[HSE06] SnRuLa (space group C2/m), (001) slab, 19.9 Å thin film: electron work function = 2.80 eV
[rMS-RPBEl] IrRu2O6, (0001) film, parent-cubic {111} orientation, thickness of about 8 Å, with replacement of the outermost oxygen by sulfur: electron work function = 5.07 eV
[r2SCAN] Ni5AuSe8 (space group F-43m): a = 10.13 Å
[HSE06] VSnInBr6 (space group P312), Tl_{In} center, 1 of 6 replaced: computed largest spacing between adjacent energy levels near the Fermi level = 2.190 eV, net μ_spin per cell = 12 μ_B, maximum atom-resolved spin moment = 2.566 μ_B
[MACE-MPA-0 (machine-learned potential)] Ga2Ge2O7 (space group P21/c): average volume per atom = 12.4 Å3/atom
[HSE06] Ga6P5As (space group P2), neutral As_{P} center (site 2 of 3), 24 atoms/cell: computed largest spacing between adjacent energy levels near the Fermi level = 2.154 eV, computed highest occupied to lowest unoccupied eigenvalue gap = 2.154 eV
[vdW-DF-cx] TaIrCo (space group P63/mmc), (10-10) surface, 7.3 Å film (remark: doubtful: it includes the strain energy of another functional's geometry): E_surf = 3.01 J/m²
[TM] ordered BaIn2.5Al1.5 (space group P-4m2): density of states within about 0.4 eV of the Fermi energy = 0.309 states/eV per atom